First-principles data

Within r²SCAN+rVV10, wurtzite-type AlN with scandium substituted on 25% of the cation sites ((0001) thin film, in-plane biaxial strain +2%, one Al36Sc12N48 quasirandom supercell, homogeneous ferroelectric switching along the path through the planar h-BN-like configuration) is found to have a Ps = ΔP/2 along the c axis of 103.9 μC/cm2, an average displacement of the anions with respect to the cations of 0.962 Å and an effective charge per anion over the polarisation reversal path of -3.07 e.
wurtzite-type Al0.75Sc0.25N with yttrium substituted on 4.17% of the cation sites (zero external stress, single Al34Sc12Y2N48 SQS cell, concerted ferroelectric switching via layered hexagonal geometry) was studied in PBEsol, where its Ps = ΔP/2 along the c axis equals 112.2 μC/cm2.
Within LDA, wurtzite GaN with Y on 8.33% of the cation sites ((0001) film at +3% biaxial strain, one quasi-random Ga44Y4N48 cell, uniform polarization reversal through the layered hexagonal structure) is found to have a Ps = ΔP/2 along the c axis of 117.0 μC/cm2.
wurtzite-type GaN with scandium substituted on 29.2% of the cation sites (zero external stress, single Ga34Sc14N48 SQS cell, concerted ferroelectric switching via layered hexagonal geometry) was studied in r²SCAN, where its Ps = ΔP/2 along the c axis equals 119.1 μC/cm2.
Within r²SCAN+rVV10, wurtzite-type Ga0.75Sc0.25N with boron substituted on 2.08% of the cation sites (zero external stress, single Ga35Sc12BN48 SQS cell, concerted ferroelectric switching via layered hexagonal geometry) is found to have a Ps = ΔP/2 along the c axis of 121.4 μC/cm2, an average displacement of the anions with respect to the cations of 1.194 Å and an effective charge per anion over the polarisation reversal path of -3.01 e.
Within r²SCAN+rVV10, wurtzite-type GaN with yttrium substituted on 33.3% of the cation sites ((0001) thin film, in-plane biaxial strain +1%, one Ga32Y16N48 quasirandom supercell, homogeneous ferroelectric switching along the path through the planar h-BN-like configuration) is found to have a Ps = ΔP/2 along the c axis of 100.7 μC/cm2, an average displacement of the anions with respect to the cations of 1.099 Å and an effective charge per anion over the polarisation reversal path of -3.06 e.
Within r²SCAN+rVV10, wurtzite-type AlN with boron substituted on 16.7% of the cation sites ((0001) thin film, in-plane biaxial strain 0%, one Al40B8N48 quasirandom supercell, homogeneous ferroelectric switching along the path through the planar h-BN-like configuration) is found to have a Ps = ΔP/2 along the c axis of 143.3 μC/cm2, an average displacement of the anions with respect to the cations of 1.150 Å and an effective charge per anion over the polarisation reversal path of -2.97 e.
wurtzite Al0.67Sc0.33N with Ga on 8.33% of the cation sites ((0001) film at +2% biaxial strain, one quasi-random Al28Sc16Ga4N48 cell, uniform polarization reversal through the layered hexagonal structure) was studied in PBEsol, where its Ps = ΔP/2 along the c axis equals 93.7 μC/cm2.